Crystal & Symmetry & Case & Method & Result \\
\hline
full-Heusler ScPd$_{2}$Pb & - & - & DFT (PBEsol) & electronic DOS in a window of about ±0.4 eV centered on the Fermi energy 0.484 states/eV per atom \\
A15 V$_{3}$Pd & - & Ga$_{\mathrm{Pd}}$ defect, 25% Ga-doped & hybrid DFT (HSE06) & electronic DOS in a window of about ±0.4 eV centered on the Fermi energy 0.692 states/eV per atom \\
HfNi2B2 & I4/mmm & Ti substituting for Hf, 1 in 5 & hybrid DFT (HSE06) & electronic DOS in a window of about ±0.4 eV centered on the Fermi energy 0.361 states/eV per atom \\
Nb$_{4}$Ru$_{8}$Li$_{3}$In & Pm$\bar{3}$m & - & DFT (PBEsol) & electronic DOS in a window of about ±0.4 eV centered on the Fermi energy 0.809 states/eV per atom; alloy formation enthalpy from the Fm$\bar{3}$m parent compounds NbRu$_{2}$Li and NbRu$_{2}$In 28.46 meV/atom \\
Ta$_{2}$Sn$_{3}$S$_{2}$Se$_{8}$ & P3m1 & - & HSE03 & electronic DOS in a window of about ±0.4 eV centered on the Fermi energy 0.275 states/eV per atom \\
Sn$_{3}$Si$_{2}$ & Cm & Ge$_{\mathrm{Si}}$ defect (next to 1 Si and 3 Sn), 1 of 12 replaced & DFT (r2SCAN) & electronic DOS in a window of about ±0.4 eV centered on the Fermi energy 0.068 states/eV per atom \\
CrRh$_{2}$Ni$_{5}$ & Pbam & Cr$_{\mathrm{Ni}}^{×}$ defect (site 2 of 3), 32-atom host supercell & DFT (r2SCAN) & electronic DOS in a window of about ±0.4 eV centered on the Fermi energy 1.346 states/eV per atom \\
Fe8Al & I4/mmm & neutral O interstitial, 27-atom cell & DFT (PBEsol) & electronic DOS in a window of about ±0.4 eV centered on the Fermi energy 0.872 states/eV per atom; spin polarization near the Fermi level 22.46 %; M$_{tot}$ per cell 48.18 μ_B; highest spin moment of any atom 2.232 μ_B \\
Mo$_{3}$W$_{5}$N$_{8}$ & C2/m & - & BEEF-vdW & electronic DOS in a window of about ±0.4 eV centered on the Fermi energy 0.367 states/eV per atom \\
YPd$_{5}$Ga & P4/mmm & Sn$_{\mathrm{Ga}}$ defect, 1 of 4 replaced & MS-B86bl & electronic DOS in a window of about ±0.4 eV centered on the Fermi energy 0.426 states/eV per atom \\
SnGe$_{6}$ & R$\bar{3}$m & V$_{\mathrm{Ge}}^{×}$ defect (site 5 of 6), 42-atom host supercell & DFT (LDA) & electronic DOS in a window of about ±0.4 eV centered on the Fermi energy 0.177 states/eV per atom \\
Zr$_{3}$S$_{3}$Se$_{2}$Te & P3m1 & Sb$_{\mathrm{Zr}}$ defect (next to 6 S), 1 of 12 replaced & HSE06+D3(BJ) & electronic DOS in a window of about ±0.4 eV centered on the Fermi energy 0.105 states/eV per atom \\
Ni$_{9}$Si$_{2}$Sb & P4/mmm & Co$_{\mathrm{Ni}}$ defect (site 2 of 4), 11.1% Co-doped & rVV10 & electronic DOS in a window of about ±0.4 eV centered on the Fermi energy 0.793 states/eV per atom \\
fluorite-type PtAl2 & Fm-3m & Cr substituting for Al, 1 in 16 & DFT (PBEsol) & electronic DOS in a window of about ±0.4 eV centered on the Fermi energy 0.412 states/eV per atom; spin polarization near the Fermi level -1.76 %; M$_{tot}$ per cell 3.395 μ_B; highest spin moment of any atom 3.033 μ_B \\
Ca$_{3}$Ag$_{2}$Zn & P4/mmm & - & r2SCAN+D3(BJ)-ATM & electronic DOS in a window of about ±0.4 eV centered on the Fermi energy 0.655 states/eV per atom \\
Ba8Au2AgP & P2/m & neutral Au vacancy, 24-atom cell & optB88-vdW & electronic DOS in a window of about ±0.4 eV centered on the Fermi energy 1.002 states/eV per atom \\
La$_{2}$AsSe & Pmmn & - & BEEF-vdW & electronic DOS in a window of about ±0.4 eV centered on the Fermi energy 0.496 states/eV per atom \\
Y$_{3}$Au$_{2}$Al & P4/mmm & - & HSE12 & electronic DOS in a window of about ±0.4 eV centered on the Fermi energy 0.403 states/eV per atom \\
NbNiTe$_{5}$ & Cmcm & - & r2SCAN+D3(BJ) & electronic DOS in a window of about ±0.4 eV centered on the Fermi energy 0.323 states/eV per atom \\
Y$_{2}$IrPd$_{3}$Ga$_{4}$ & P$\bar{4}$m2 & Si$_{\mathrm{Ga}}$ defect (site 2 of 3), 1 of 12 replaced & hybrid DFT (HSE06) & electronic DOS in a window of about ±0.4 eV centered on the Fermi energy 0.428 states/eV per atom \\
PtPdCu$_{6}$ & P4/mmm & V$_{\mathrm{Pd}}^{×}$ defect, 32-atom host supercell & hybrid DFT (HSE06) & electronic DOS in a window of about ±0.4 eV centered on the Fermi energy 0.242 states/eV per atom \\
Fe2O3 & R-3c & Sb substituting for Fe, 1 in 16 & r2SCAN+rVV10 & electronic DOS in a window of about ±0.4 eV centered on the Fermi energy 0.321 states/eV per atom; spin polarization near the Fermi level -96.48 %; M$_{tot}$ per cell 73 μ_B; highest spin moment of any atom 4.036 μ_B \\
Pd$_{2}$AuIn & P4/mmm & V$_{\mathrm{Au}}^{×}$ defect, 32-atom host supercell & DFT (r2SCAN) & electronic DOS in a window of about ±0.4 eV centered on the Fermi energy 0.241 states/eV per atom \\
Ti4WC4N & R-3m & neutral N-on-C antisite (next to 3 Ti and 3 W), 40-atom cell & DFT (r2SCAN) & electronic DOS in a window of about ±0.4 eV centered on the Fermi energy 0.269 states/eV per atom \\
WMoTe$_{4}$ & Pmn2$_{1}$ & As$_{\mathrm{Te}}$ defect (site 1 of 4), 6.25% As-doped & r2SCAN+D3(BJ) & electronic DOS in a window of about ±0.4 eV centered on the Fermi energy 0.270 states/eV per atom \\
Sr$_{2}$Zn$_{6}$Ga$_{3}$ & P$\bar{6}$2m & - & hybrid DFT (HSE06) & electronic DOS in a window of about ±0.4 eV centered on the Fermi energy 0.348 states/eV per atom \\
W$_{3}$FeB$_{3}$ & Cmcm & - & DFT (r2SCAN) & electronic DOS in a window of about ±0.4 eV centered on the Fermi energy 0.494 states/eV per atom \\
AgCu$_{2}$O$_{4}$ & P$\bar{1}$ & Cd$_{\mathrm{Cu}}$ defect (site 1 of 2), 25% Cd-doped & v2-sregTM & electronic DOS in a window of about ±0.4 eV centered on the Fermi energy 0.322 states/eV per atom \\
CaTiSb$_{2}$ & R$\bar{3}$m & Ga$_{\mathrm{Ti}}$ defect, 1 of 7 replaced & hybrid DFT (HSE06) & electronic DOS in a window of about ±0.4 eV centered on the Fermi energy 0.281 states/eV per atom \\
PdNi$_{6}$ & I4/mmm & Co$_{\mathrm{Ni}}$ defect (site 2 of 3), 1 of 30 replaced & DFT (r2SCAN) & electronic DOS in a window of about ±0.4 eV centered on the Fermi energy 1.159 states/eV per atom; spin polarization near the Fermi level -73.19 %; M$_{tot}$ per cell 25.1 μ_B; highest spin moment of any atom 2.078 μ_B \\
TaMo2ReSe8 & Pmm2 & neutral Se vacancy (next to 2 Mo and 1 Re), 24-atom cell & r2SCAN+rVV10 & electronic DOS in a window of about ±0.4 eV centered on the Fermi energy 0.327 states/eV per atom; highest spin moment of any atom 0.557 μ_B \\
CuGeAsTe & R3m & - & rev-vdW-DF2 & electronic DOS in a window of about ±0.4 eV centered on the Fermi energy 0.304 states/eV per atom \\